TaTe5 in Cmcm | optB86b-vdW | net magnetic moment: 0.0 μB per atom
Cu2CdSiSe2S2 in C2 | HSE | lattice thermal conductivity in its best direction at 300 K by the Boltzmann equation in HSE06: 3.73 W/(m K)